formula; space group; system; theory; remark; result
orthorhombic K2LiSb (potassium lithium antimonide); Cmcm; neutral Li_Sb defect, 32 atoms per supercell, pure elements as reference; MACE-MPA-0 (machine-learned potential); -; energy of formation 2.71 eV
rhombohedral Ga8PAs4Sb3; R3m; neutral As_i defect, 48-atom supercell; r²SCAN; -; largest displacement magnitude among host-lattice atoms 0.982 Å
TaNbW2; F-43m; Pb substituting for Nb, 1 in 8; BLYP; doubtful; near-Fermi-level density of states (DOS, window half-width ≈ 0.4 eV) 0.688 states/eV per atom
monoclinic AlGa2BAs4; Cm; (010) surface plane, 3.8 Å slab; optPBE-vdW; -; ionization energy 5.52 eV
thortveitite-type dicalcium diarsenate; C2/m; Ge_As defect, 1 of 6 replaced; r²SCAN; doubtful: two programs disagree under PBEsol; substitution energy 1.17 eV
hexagonal Si3C; P-6m2; N_C defect, 1 of 8 replaced; r²SCAN; -; substitution energy 0.13 eV
hexagonal Mg-Ni compound MgNi3; P63/mmc; -; r²SCAN; -; cell volume per atom 11.9 Å³ per atom
monoclinic ZnCd5S5Se; Cm; -; vdW-DF3-opt2; -; ΔH_f -0.69 eV atom⁻¹